| Formula | System | Method | Remark | Eckart tunnelling factor κ at 100 °C for the highest TS | Eckart tunnelling factor κ at 200 °C for the highest TS | Eckart tunnelling factor κ at 300 °C for the highest TS | Eckart tunnelling factor κ at 400 °C for the highest TS |
|---|---|---|---|---|---|---|---|
| HfFI3 + HF → HfF2I2 + HI (gas-phase protonolysis) | - | ωB97M-V//ωB97X-D3(BJ) | - | 1.1 | 1.1 | 1 | 1 |
| reaction of IrCl(CO)3 with SiHCl3 to form Ir(SiCl3)(CO)3 and HCl in the gas phase | - | ωB97M-V//ωB97X-D3(BJ) | - | 1.3 | 1.2 | 1.1 | 1.1 |
| MoCl4 + CH3SH → Mo(CH3S)Cl3 + HCl (gas-phase protonolysis) | - | ωB97M-V//ωB97X-D3(BJ) | - | 1.4 | 1.3 | 1.2 | 1.1 |
| the gas-phase ligand exchange ReF6 + TiCl4 → ReClF5 + TiCl3F | - | ωB97M-V//ωB97X-D3(BJ) | - | 1 | 1 | 1 | 1 |
| protonolysis reaction MoI4 + (CH3)3CNH2 → Mo((CH3)3CNH)I3 + HI in the gas phase | - | ωB97M-V//ωB97X-D3(BJ) | - | 1.9 | 1.5 | 1.3 | 1.2 |
| Ta(CH3O)5 + HI → Ta(CH3O)4I + CH3OH (gas-phase protonolysis) | - | ωB97M-V//ωB97X-D3(BJ) | - | 1 | 1 | 1 | 1 |
| SiH2Cl2 + CH3CH2OH → SiHCl2OCH2CH3 + H2 (gas-phase protonolysis) | - | ωB97M-V//ωB97X-D3(BJ) | - | 4.1 | 2.2 | 1.7 | 1.4 |
| gas-phase ligand transfer SiH[N(CH3)2]3 + SiH2Cl2 → SiHCl[N(CH3)2]2 + SiH2ClN(CH3)2 | - | ωB97M-V//ωB97X-D3(BJ) | - | 1 | 1 | 1 | 1 |
| the gas-phase protolysis NbCp(CO)4 + CH3OH → Nb(CH3O)(CO)4 + CpH | - | ωB97M-V//ωB97X-D3(BJ) | - | 1 | 1 | 1 | 1 |
| gas-phase [Co(tmeda)Cl2] + NH2 ⟶ [Co(CH3N(CH3)CH2CHN(CH3)CH3)Cl2] + NH3 | tmeda: tetramethylethylenediamine | ωB97M-V//ωB97X-D3(BJ) | spin-contaminated | 1.1 | 1.1 | 1.1 | 1 |
| vapor-phase exchange reaction [Rh(hfac)(CO)2] + AlCl3 → RhCl(CO)2 + [Al(hfac)Cl2] | hfac: hexafluoroacetylacetonate | ωB97M-V//ωB97X-D3(BJ) | - | 1 | 1 | 1 | 1 |
| Sn(CH3)4 + N2H4 → Sn(NH2NH)(CH3)3 + CH4 (gas-phase protonolysis) | - | ωB97M-V//ωB97X-D3(BJ) | - | 2.1 | 1.5 | 1.3 | 1.2 |
| the gas-phase reaction Mo(MeCp)(CO)(NO) + Si(CH3)(OSiH3)3 → Mo(Si(OSiH3)3)(MeCp)(CH3)(CO)(NO) | second reactant: a molecular model of a methyl; surface modeled: a low-k organosilicate | ωB97M-V//ωB97X-D3(BJ) | - | 1 | 1 | 1 | 1 |
| SiCl(CH3)3 + PH3 → CH3Si(CH3)2PH2 + HCl (gas-phase protonolysis) | - | ωB97M-V//ωB97X-D3(BJ) | - | 1.3 | 1.2 | 1.1 | 1.1 |
| TaHCl4 + H2 → TaH2Cl3 + HCl (gas-phase protonolysis) | - | ωB97M-V//ωB97X-D3(BJ) | - | 1.1 | 1 | 1 | 1 |
| bimolecular gas-phase insertion step SiHCl + GeH4 → GeH3SiH2Cl | - | ωB97M-V//ωB97X-D3(BJ) | - | 1.2 | 1.1 | 1.1 | 1 |